Crystal; Symmetry; Functional; Result
Hg2NiTeO6; R-3; r2SCAN+U; "zz component of the O electric-field-gradient tensor in its principal axis system 10.7 ×10²¹ V/m²; electric field gradient asymmetry η at the oxygen nucleus 0.80; magnitude of e²qQ/h at the O site 6.62 MHz; highest ν_NQR(O) 1.81 MHz"
Ti2CrRu; P4/mmm; r²SCAN; "zz component of the Ti electric-field-gradient tensor in its principal axis system -0.30 ×10²¹ V/m²; electric field gradient asymmetry η at the titanium nucleus 0.00; magnitude of e²qQ/h at the Ti site 1.82 MHz; highest ν_NQR(Ti) 0.389 MHz; zz component of the Cr electric-field-gradient tensor in its principal axis system 1.59 ×10²¹ V/m²; electric field gradient asymmetry η at the chromium nucleus 0.00"